First-principles data

- 3C-silicon carbide, Ta in an interstitial position (Ta_i), net charge +3 e: PBEsol (remark: from a small supercell, whose images affect the defect strongly; rough, as a distortion around the defect is nearly unstable) stretching force constant between Ta and C (the nearest C) 28.6 eV/Å², stretching force constant between Ta and Si (the 2 nearest Si) 20.4 eV/Å², stretching force constant between Ta and C (the 2nd to 5th nearest C) 6.4 eV/Å², stretching force constant between Ta and Si (the 3rd to 4th nearest Si) 10.3 eV/Å²